{"formula": "RbCuSe", "sg": "F-43m, no. 216", "xc": "DFT (PBE)", "formation energy [eV atom⁻¹]": -0.06}
{"formula": "Ta2NbW2C5", "sg": "R-3m, no. 166", "case": "at a pressure of 10 GPa", "xc": "PBE+rVV10L", "average volume per atom [A^3/atom]": 10.6}
{"formula": "Al2PSb", "sg": "P3m1, no. 156", "case": "at a pressure of 3 GPa", "xc": "DFT-LDA", "average volume per atom [A^3/atom]": 23.2}
{"formula": "Mo2S3Se", "sg": "P-3m1, no. 164", "case": "(0001) biaxial strain, ε∥ = +3%, ε⊥ = 0", "xc": "MACE-MPA-0+D3(BJ) (machine-learned potential)", "strain energy Es [meV/atom]": 31.27, "average in-plane normal stress (+ tensile, − compressive) [GPa]": 8.272}